| Crystal | System | Method | Remark | Result |
|---|---|---|---|---|
| one Sc dopant at a first-layer Rh lattice site of the Rh(110) slab | - | BEEF-vdW on rescaled rev-vdW-DF2 geometries | the same calculation in rev-vdW-DF2 missed its lab check on pure metals; reference state: run without spin, though it may be magnetic | energy change on moving the impurity to this site from an equivalent site 5.2 Å below the surface -0.61 eV |
| S in place of one Ti atom 1.0 Å below the Si-terminated C49-TiSi2(021) surface | axes a < c < b, S relaxes off the site | RPBE on rescaled rev-vdW-DF2 geometries | the same calculation in rev-vdW-DF2 missed its lab check on pure metals; the real surface would probably be partly covered by its own adatoms; metastable, as the impurity lies lower away from the site; reference state: metastable, as a structure with a displaced host atom lies lower | energy change on moving the impurity to this site from an equivalent site 4.5 Å below the surface -2.04 eV |